First-principles data

cubic La6In2N (Fm-3m, #225), As at the N position, on 1 of 4 sublattice sites | r2SCAN+SOC | average DOS within approximately ±0.4 eV of the Fermi level 0.957 states/eV per atom
orthorhombic Nb4N3 (Fmmm, #69) | DFT-PBEsol | average DOS within approximately ±0.4 eV of the Fermi level 0.399 states/eV per atom
trigonal Zr5Te6 (P-3m1, #164), K at the Zr position (site 1 of 4), on 1 of 15 sublattice sites | HSE12s | average DOS within approximately ±0.4 eV of the Fermi level 0.528 states/eV per atom
Heusler-type Mn3Si, Ir at the Mn position (next to 8 Mn), 8.33% Ir-doped | DFT (LDA) | average DOS within approximately ±0.4 eV of the Fermi level 1.113 states/eV per atom | spin polarization ratio near the Fermi energy 35.45 % | net spin magnetisation per cell 4.137 μ_B | maximum local spin moment 1.927 μ_B
tetragonal Y2FeAl4Ga2 (I4/mmm, #139) | WC | average DOS within approximately ±0.4 eV of the Fermi level 0.471 states/eV per atom | spin polarization ratio near the Fermi energy -34.64 % | maximum local spin moment 1.407 μ_B
orthorhombic Cu3AgO4 (Pmmm, #47) | optB88-vdW+U | average DOS within approximately ±0.4 eV of the Fermi level 0.509 states/eV per atom
rhombohedral Sc2PBi (R-3m, #166) | DFT (r2SCAN) | average DOS within approximately ±0.4 eV of the Fermi level 0.331 states/eV per atom
monoclinic Ta7WC4 (Pm, #6), neutral native C interstitial, cell size N_atoms = 24 | rMS-RPBEl | average DOS within approximately ±0.4 eV of the Fermi level 0.322 states/eV per atom
tetragonal Ca2AgGa3Ge4 (P-4m2, #115), Cu at the Ag position, 16.7% Cu-doped | DFT-PBEsol (remark: doubtful: the cells may differ in a second way, such as a distortion that only some of them made, so their differences needn't come from the stated change) | average DOS within approximately ±0.4 eV of the Fermi level 0.278 states/eV per atom
monoclinic Au5Ag4In3 (Cm, #8), neutral In monovacancy (next to 3 Ag, 3 Au and 6 In), cell size N_atoms = 36 | DFT-PBEsol (remark: doubtful: a label or description may not fit the structure that was computed) | average DOS within approximately ±0.4 eV of the Fermi level 0.278 states/eV per atom
orthorhombic HfFeIn5 (Pmmm, #47), neutral Hf monovacancy, cell size N_atoms = 28 | DFT-PBEsol | average DOS within approximately ±0.4 eV of the Fermi level 0.502 states/eV per atom | net spin magnetisation per cell 0.000 μ_B | maximum local spin moment 1.734 μ_B
tetragonal Sc5IrZn4 (P4/mmm, #123), Lu at the Sc position (site 1 of 3), on 1 of 20 sublattice sites | optPBE-vdW | average DOS within approximately ±0.4 eV of the Fermi level 0.755 states/eV per atom
tetragonal Ba2CuO2F2 (I4/mmm, #139), neutral Cu monovacancy, cell size N_atoms = 35 | HSE03 | average DOS within approximately ±0.4 eV of the Fermi level 0.101 states/eV per atom
orthorhombic NiP2 (Pnnm, #58), Cu at the Ni position, on 1 of 8 sublattice sites | MS1 | average DOS within approximately ±0.4 eV of the Fermi level 0.252 states/eV per atom
tetragonal Zr4TaN4 (I4/m, #87), neutral Ta monovacancy, cell size N_atoms = 36 | DFT (r2SCAN) | average DOS within approximately ±0.4 eV of the Fermi level 0.304 states/eV per atom
orthorhombic FePt6 (Immm, #71) | DFT (r2SCAN) | average DOS within approximately ±0.4 eV of the Fermi level 1.036 states/eV per atom | spin polarization ratio near the Fermi energy -7.75 % | maximum local spin moment 3.354 μ_B
tetragonal MgLaPt (P4/nmm, #129) | DFT-PBEsol | average DOS within approximately ±0.4 eV of the Fermi level 0.673 states/eV per atom
rhombohedral Ti8C5 (R-3m, #166), Pt at the Ti position (3-fold site), on 1 of 16 sublattice sites | DFT-PBEsol | average DOS within approximately ±0.4 eV of the Fermi level 0.528 states/eV per atom
tetragonal Rh3Pt12Cu (P4/mmm, #123), Fe at the Pt position (site 3 of 5), 8.33% Fe-doped | PBEsol+SOC | average DOS within approximately ±0.4 eV of the Fermi level 1.216 states/eV per atom | net spin magnetisation per cell 4.177 μ_B | maximum local spin moment 3.067 μ_B | max. abs. orbital moment on a single atom 0.059 μ_B
hexagonal LaAg3Al2 (P6/mmm, #191), Au at the Ag position, 11.1% Au-doped | DFT-PBEsol | average DOS within approximately ±0.4 eV of the Fermi level 0.566 states/eV per atom
orthorhombic Ru5PdGa6 (Immm, #71) | r2SCAN+rVV10+SOC | average DOS within approximately ±0.4 eV of the Fermi level 0.607 states/eV per atom
hexagonal Ti4AlSiC2 (P-6m2, #187) | vdW-DF-cx | average DOS within approximately ±0.4 eV of the Fermi level 0.401 states/eV per atom
orthorhombic Ge5Si2C (Cmm2, #35), As at the C position, on 1 of 4 sublattice sites | GFN1-xTB (tight binding) | average DOS within approximately ±0.4 eV of the Fermi level 0.206 states/eV per atom
orthorhombic Zr5Si3 (Fmmm, #69) | DFT (r2SCAN) | average DOS within approximately ±0.4 eV of the Fermi level 0.889 states/eV per atom
orthorhombic V3C2 (Cmcm, #63), Fe at the vanadium position (4-fold site), on 1 of 18 sublattice sites | r2SCAN+rVV10 | average DOS within approximately ±0.4 eV of the Fermi level 0.557 states/eV per atom
orthorhombic Ca6Pt5Au (Immm, #71), neutral O at an interstitial site, cell size N_atoms = 24 | hybrid DFT (HSE06) | average DOS within approximately ±0.4 eV of the Fermi level 0.201 states/eV per atom
monoclinic Ca2Y3S6 (C2/m, #12), neutral Ca on the Y site (site 1 of 2), cell size N_atoms = 33 | DFT (r2SCAN) | average DOS within approximately ±0.4 eV of the Fermi level 0.194 states/eV per atom
rhombohedral V2Mn3Ru3 (R3m, #160) | OFR2 (remark: doubtful) | average DOS within approximately ±0.4 eV of the Fermi level 0.745 states/eV per atom | spin polarization ratio near the Fermi energy 48.60 % | maximum local spin moment 3.483 μ_B
tetragonal Mn3CuAl4 (P4/mmm, #123) | DFT-PBEsol | average DOS within approximately ±0.4 eV of the Fermi level 0.526 states/eV per atom | spin polarization ratio near the Fermi energy -31.83 % | maximum local spin moment 2.277 μ_B
tetragonal PuRu2Si2 (I4/mmm, #139), In at the Si position, on 1 of 10 sublattice sites | OFR2 | average DOS within approximately ±0.4 eV of the Fermi level 1.419 states/eV per atom | spin polarization ratio near the Fermi energy 61.65 % | net spin magnetisation per cell 25.52 μ_B | maximum local spin moment 4.981 μ_B
monoclinic Pt4SSe6Te (Cm, #8) | r2SCAN+rVV10 (remark: doubtful) | average DOS within approximately ±0.4 eV of the Fermi level 0.209 states/eV per atom
tetragonal BaTa4O6 (P4/mmm, #123) | DFT (r2SCAN) | average DOS within approximately ±0.4 eV of the Fermi level 0.185 states/eV per atom